Hf2TaSSe5, substitutional niobium on the tantalum site (Nb_Ta) in a sheet, substitution level 1/5 by r2SCAN → work function 5.02 eV
Ce2Si7 (Cmmm, orthorhombic), (110) surface, film 5.7 angstroms in thickness by r2SCAN → work function 3.89 eV
Y2SiSe (I4_1/amd, tetragonal), (110) surface, film 8.1 angstroms in thickness by PBEsol → work function 3.65 eV
Y3MnAl3Ge2 (P-62m), (10-10) surface, 11.9 Å film by HISS (remark: not the ground state) → work function 2.87 eV
Cu4Zn5 (I4/mmm, tetragonal), (110) surface, film 11.2 angstroms in thickness by PBEsol → work function 4.54 eV
ScZr8 (I4/mmm, tetragonal), (001) surface, film 8.8 angstroms in thickness by PBEsol → work function 3.88 eV
CoPt5 (P-62m, hexagonal), (10-10) surface, film 16.4 angstroms in thickness by PBEsol → work function 5.34 eV
RhAg8 (I4/mmm, tetragonal), (001) surface, film 8.1 angstroms in thickness by PBEsol → work function 4.57 eV
FeRh2Al3 (P4/mmm, tetragonal), (110) surface, film 8.3 angstroms in thickness by r2SCAN → work function 4.78 eV
TaNb2Mo3 (P4/mmm, tetragonal), (101) surface, film 6.1 angstroms in thickness by HSE06 → work function 3.69 eV
NbMo4 (I4/m, tetragonal), (100) surface, film 3.5 angstroms in thickness by HSE06 → work function 4.22 eV
ScGeBiTe4 (R3m), sheet, 2 layers by EV93 (remark: doubtful) → work function 5.41 eV
Hf4RhPd (Cmmm), (100) surface, 9.2 Å film by HISS → work function 3.98 eV
La2CuSi2 (C2/m), (010) surface, 8.4 Å film by HSE06 → work function 3.03 eV
AuBi2Sb (R-3m, rhombohedral), (10-10) surface, film 3.7 angstroms in thickness by r2SCAN+D4+SOC → work function 4.40 eV
Ni5Al (P-62m, hexagonal), (10-10) surface, film 14.9 angstroms in thickness by HSE06 (remark: doubtful) → work function 4.20 eV
RuCoCu2 (P4/mmm, tetragonal), (110) surface, film 8.8 angstroms in thickness by PBEsol → work function 4.79 eV
Fe2CoNi4 (I4/mmm, tetragonal), (110) surface, film 3.5 angstroms in thickness by PBEsol → work function 4.94 eV
In2Sn5 (Immm, orthorhombic), (100) surface, film 8.5 angstroms in thickness by LDA → work function 4.07 eV
CaAuZn2, (010) slab, ≈10-Å-thick layer, indices in the ordered crystal's lattice basis by WC → work function 1.89 eV
Cs2TcF6 (P-3m1, trigonal), (11-20) surface, film 12.4 angstroms in thickness by PBEsol → work function 4.03 eV
Pd4Cu3Ga2, (10-10) slab, ≈7-Å-thick layer with the outermost Cu substituted by Ag, indices in the ordered crystal's lattice basis by PBEsol → work function 4.52 eV
Sr2FeO3 (Immm), (001) surface, 12.4 Å film by r2SCAN+rVV10 → work function 1.36 eV
WSi2C3 (Imm2), (100) surface, 7.6 Å film by PBEsol → work function 4.80 eV
MoCo3Al2 (P4/mmm, tetragonal), (110) surface, film 7.7 angstroms in thickness by HSE06 → work function 4.63 eV
HfTiGe4 (Amm2), (010) surface, 3.7 Å film by r2SCAN → work function 4.41 eV
NbVB (I4/mmm), (001) surface, 6.5 Å film by r2SCAN+D3(BJ) → work function 3.50 eV
LaYGeSe (R3m, rhombohedral), (11-20) surface, film 6.3 angstroms in thickness by r2SCAN → work function 3.32 eV
LaNiCuSi2 (I-4m2, tetragonal), (100) surface, film 6.1 angstroms in thickness by HSE06 → work function 3.84 eV
PuBi (Fm-3m, cubic), (110) surface, film 6.7 angstroms in thickness by LDA (remark: not the ground state) → work function 3.80 eV
L21 TiFe2Si, (110) surface, film 6.0 angstroms in thickness by r2SCAN (remark: doubtful) → work function 4.43 eV
ScNi2B2C (I4/mmm, tetragonal), (100) surface, film 10.0 angstroms in thickness by r2SCAN → work function 4.45 eV